crystal  symmetry  case  functional  volume [A^3/atom]
Li2InCl3  Immm  -  DFT-HSE06  22.7
Ge2SiC  P-4m2  under uniaxial strain of +0.75% in the [110] direction  DFT-r2SCAN  16.5
Al2Pd3  I4/mmm  -  DFT-HSE06  14.3
Ga2Y2Se  C2/m  -  r²SCAN+SOC  22.3
Hf2GeS4Se2  Cm  under uniaxial strain of -1% in the [010] direction  DFT (LDA)  21.6
AgAu2  Immm  -  optB88-vdW  18.3
ordered Mo0.25W0.75O3  Pm  ε_biax = -0.8% in the (001) plane  DFT-PBEsol  13.8
CdZnGe2Bi4  I-4  -  PET-OMat-S (machine-learned potential)  34.9
In2GaAlAs2P2  Cm  -  DFT-PBEsol  24.0
InNiSn  P4/nmm  -  DFT-PBEsol  19.1
BaZnSiGe2  I4mm  -  DFT-PBEsol  21.1
AlGa5Sb5As  P3m1  -  r²SCAN+rVV10  27.5